Computed values

Task: estimate the r2SCAN+rVV10 result for wurtzite GaN with Li on 4.17% of the cation sites and Ti on 8.33% of the cation sites (stress-free, one quasi-random Ga42Ti4Li2N48 cell, uniform polarization reversal through the layered hexagonal structure).
Answer: V‡ per cation site 22.12 Å³, (c/a)_TS 1.394 and calculated energy band gap (at the transition state) 1.91 eV

Task: estimate the HSE06-D3(BJ)//r2SCAN+rVV10 result for the etch step (*O)3SiBr + HF(g) + H2O(g) → (*O)3SiF + HBr(g) + H2O(g) (HF replacing Br, with H2O as the proton's relay) on hydroxylated α-cristobalite SiO2(101) (4.9 OH/nm², single silanols) (1.63 nm² cell) (remark: r2SCAN+rVV10 missed its lab check on barriers; a higher saddle may lie on the way; a lower path may exist; the saddle covers only part of the step).
Answer: ΔE‡_rev (adsorbed products → TS) 1.41 eV

Q: What does r2SCAN on HSE06 geometries give for the carbon-gallium pair (C(Al)–Ga(Al)) in α-Al2O3 (charge 0, spin 1/2, about C1 symmetry, nucleus: O with 4 Al at 1.84 to 1.97 Å, 2.56 Å from the atom with the most spin) (remark: this charge is never the stable one)?
A: The ¹⁷O quadrupole coupling constant is 2.45 MHz and the spin density integrated over the atom's Voronoi cell is 0.019 electrons.

Q: What does r2SCAN ΔSCF on r2SCAN+rVV10 geometries give for a C atom (bonded to 3 H and N; one of 6 alike) of intact adsorbed SiMe(NMe2)3 on bare Cu(111) (coverage 1.14 per nm²) (remark: not checked against measurements; the hole is probably overscreened in this small cell)?
A: The core-level C 1s binding-energy shift (relative to C bonded to 3 H and N in gaseous SiMe(NMe2)3, after adding the adsorbate-free surface's work function) is -0.32 eV and the final-state (screening) part of the C 1s shift (relative to C bonded to 3 H and N in gaseous SiMe(NMe2)3, after adding the adsorbate-free surface's work function) is -2.18 eV.